Computed values

At the CCSD(T)//ωB97X-D3(BJ) level, the electron-induced dipolar dissociation of gaseous MoOCl(NH₂) into O⁻ and MoCl(NH₂)⁺ (remark: not checked against measurements; some of this molecule's thresholds have a large triples correction; a ground state's spin is unsure) shows a thermodynamic threshold energy at 0 K of 12.91 eV.
At the ωB97M-V//ωB97X-D3(BJ) level, dissociative ionization of gaseous WSF₄ into WF₄ + S⁺ + 2 e⁻ by electron impact (remark: not checked against measurements) shows a thermodynamic threshold energy at 0 K of 15.01 eV.
At the CCSD(T)//ωB97X-D3(BJ) level, the gas-phase dissociative ionization e⁻ + InMeBr2 → InMeBr + Br⁺ + 2 e⁻ (remark: not checked against measurements) shows a thermodynamic threshold energy at 0 K of 15.09 eV.
According to CCSD(T)//ωB97X-D3(BJ), electron-impact cracking of IrI₃ gas to IrI₂⁺ + I + 2e⁻ (remark: not checked against measurements; includes a large, rough spin-orbit shift; a ground state's spin is unsure) has a thermodynamic threshold energy at 0 K of 10.36 eV.
At the r2SCAN-D4//ωB97X-D3(BJ) level, electron-impact ion-pair formation from gas-phase Te(SiH₃)Cl producing TeCl⁻ and SiH₃⁺ (remark: not checked against measurements) shows a thermodynamic threshold energy at 0 K of 8.48 eV.
According to PBE0-D3(BJ)//ωB97X-D3(BJ), the gas-phase dissociative electron attachment e⁻ + Ta(NEt)H3 → Ta(NEt)H2 + H⁻ (remark: not checked against measurements) has a thermodynamic threshold energy at 0 K of 2.71 eV.
At the ωB97M-V//ωB97X-D3(BJ) level, the gas-phase dissociative ionization e⁻ + Ni(CO)3(NMe3) → Ni(CO)2(NMe3)⁺ + CO + 2 e⁻ (remark: not checked against measurements; far from the other functionals; the double hybrid and the other functionals disagree) shows a thermodynamic threshold energy at 0 K of 7.15 eV.
At the B2GP-PLYP-D3(BJ)//ωB97X-D3(BJ) level, F⁻ production by DEA to gas-phase WFCl with WCl as the neutral fragment (remark: not checked against measurements; includes a large, rough spin-orbit shift; a ground state's spin is unsure) shows a thermodynamic threshold energy at 0 K of 2.80 eV.
At the r2SCAN-D4//ωB97X-D3(BJ) level, the gas-phase ion-pair formation e⁻ + ZnEt(NiPr2) → Zn(NiPr2)⁻ + C2H5⁺ + e⁻ (remark: not checked against measurements) shows a thermodynamic threshold energy at 0 K of 9.83 eV.
According to r2SCAN-D4//ωB97X-D3(BJ), the gas-phase dissociative electron attachment e⁻ + SiH2(NMe2)2 → SiH(NMe2)2 + H⁻ (remark: not checked against measurements) has a thermodynamic threshold energy at 0 K of 3.01 eV.
At the PBE0-D3(BJ)//ωB97X-D3(BJ) level, the gas-phase dissociative electron attachment e⁻ + RuCp(SiH3)(CO) → Ru(SiH3)(CO)⁻ + Cp (remark: not checked against measurements; a ground state's spin is unsure) shows a thermodynamic threshold energy at 0 K of 2.87 eV.
At the PBE0-D3(BJ)//ωB97X-D3(BJ) level, the gas-phase dissociative ionization e⁻ + SeCl(SMe) → Se(SMe)⁺ + Cl + 2 e⁻ (remark: not checked against measurements) shows a thermodynamic threshold energy at 0 K of 10.92 eV.
According to r2SCAN-D4//ωB97X-D3(BJ), dissociative ionization of gaseous AlHF into AlF + H⁺ + 2 e⁻ by electron impact (remark: not checked against measurements) has a thermodynamic threshold energy at 0 K of 15.24 eV.
According to CCSD(T)//ωB97X-D3(BJ), the gas-phase dissociative electron attachment e⁻ + Ga(CF3) → Ga⁻ + CF3 (remark: not checked against measurements; an atom's spin-orbit lowering may be too small) has a thermodynamic threshold energy at 0 K of 2.55 eV.
According to CCSD(T)//ωB97X-D3(BJ), electron-impact cracking of PHBr gas to PBr⁺ + H + 2e⁻ (remark: not checked against measurements) has a thermodynamic threshold energy at 0 K of 11.99 eV.
According to CCSD(T)//ωB97X-D3(BJ), the gas-phase dissociative ionization e⁻ + GeHMe2Cl → GeHMe2⁺ + Cl + 2 e⁻ (remark: not checked against measurements) has a thermodynamic threshold energy at 0 K of 11.16 eV.
According to ωB97M-V//ωB97X-D3(BJ), the gas-phase dissociative electron attachment e⁻ + MoCl2(NMe2) → MoCl(NMe2)⁻ + Cl (remark: not checked against measurements; a ground state's spin is unsure) has a thermodynamic threshold energy at 0 K of 3.26 eV.
At the B2GP-PLYP-D3(BJ)//ωB97X-D3(BJ) level, the gas-phase dissociative electron attachment e⁻ + ZnEtF → ZnEt + F⁻ (remark: not checked against measurements) shows a thermodynamic threshold energy at 0 K of 2.09 eV.
According to r2SCAN-D4//ωB97X-D3(BJ), the electron-induced dipolar dissociation of gaseous NiHI into I⁻ and NiH⁺ (remark: not checked against measurements; an electronic state is unsure) has a thermodynamic threshold energy at 0 K of 8.12 eV.
According to PBE0-D3(BJ)//ωB97X-D3(BJ), the gas-phase dissociative ionization e⁻ + GeMe2I2 → GeMe2I⁺ + I + 2 e⁻ (remark: not checked against measurements) has a thermodynamic threshold energy at 0 K of 9.69 eV.
According to PBE0-D3(BJ)//ωB97X-D3(BJ), the process e⁻ + CF₃CH₂ → CF₃⁻ + CH₂ (DEA, gas phase) (parent molecule: 2,2,2-trifluoroethyl radical) (remark: not checked against measurements) has a thermodynamic threshold energy at 0 K of 3.00 eV.
According to ωB97M-V//ωB97X-D3(BJ), the gas-phase dissociative ionization e⁻ + InFI2 → InI2⁺ + F + 2 e⁻ (remark: not checked against measurements) has a thermodynamic threshold energy at 0 K of 11.86 eV.
According to B2GP-PLYP-D3(BJ)//ωB97X-D3(BJ), electron-impact cracking of InOBr gas to InBr⁺ + O + 2e⁻ (remark: not checked against measurements) has a thermodynamic threshold energy at 0 K of 11.47 eV.
According to ωB97M-V//ωB97X-D3(BJ), the gas-phase ion-pair formation e⁻ + SnMeEt → SnEt⁺ + CH3⁻ + e⁻ (remark: not checked against measurements) has a thermodynamic threshold energy at 0 K of 8.98 eV.
At the ωB97M-V//ωB97X-D3(BJ) level, the gas-phase dissociative ionization e⁻ + AlH2(hmds) → AlH(hmds) + H⁺ + 2 e⁻ (hmds: bis(trimethylsilyl)amido) (remark: not checked against measurements) shows a thermodynamic threshold energy at 0 K of 17.12 eV.
According to PBE0-D3(BJ)//ωB97X-D3(BJ), the gas-phase ion-pair formation e⁻ + BMeCl2 → BCl2⁺ + CH3⁻ + e⁻ (remark: not checked against measurements) has a thermodynamic threshold energy at 0 K of 11.93 eV.
According to ωB97M-V//ωB97X-D3(BJ), the gas-phase ion-pair formation e⁻ + RuH(CO)3 → Ru(CO)3⁺ + H⁻ + e⁻ (remark: not checked against measurements) has a thermodynamic threshold energy at 0 K of 9.18 eV.
According to r2SCAN-D4//ωB97X-D3(BJ), electron-impact cracking of SiHBrI gas to SiHBr⁺ + I + 2e⁻ (remark: not checked against measurements) has a thermodynamic threshold energy at 0 K of 10.99 eV.
According to r2SCAN-D4//ωB97X-D3(BJ), the electron-induced dipolar dissociation of gaseous GaHFCl into H⁻ and GaFCl⁺ (remark: not checked against measurements) has a thermodynamic threshold energy at 0 K of 11.31 eV.
At the B2GP-PLYP-D3(BJ)//ωB97X-D3(BJ) level, the gas-phase dissociative electron attachment e⁻ + AlMe3(AsH3) → AlMe3⁻ + AsH3 (remark: not checked against measurements) shows a thermodynamic threshold energy at 0 K of 0.49 eV.
At the CCSD(T)//ωB97X-D3(BJ) level, electron-impact cracking of SiF₃(SH) gas to SiF₂(SH)⁺ + F + 2e⁻ (remark: not checked against measurements) shows a thermodynamic threshold energy at 0 K of 14.80 eV.
According to r2SCAN-D4//ωB97X-D3(BJ), the gas-phase dissociative ionization e⁻ + Ti(SMe)4 → Ti(SMe)3⁺ + SMe + 2 e⁻ (remark: not checked against measurements) has a thermodynamic threshold energy at 0 K of 9.84 eV.